First-principles data

crystal, space group, case, functional, mid-gap defect formation enthalpy ΔHf(V_O) under extreme oxygen-poor growth conditions [eV]
monoclinic RbTaO3, C2/m, O vacancy, "the study of a defect (r2SCAN, against HSE06's band edges)", -1.05
Ca2Ge7O16, "P-4b2, No. 117", O vacancy (VO), "the study of a defect (r2SCAN, against HSE06's band edges)", 0.69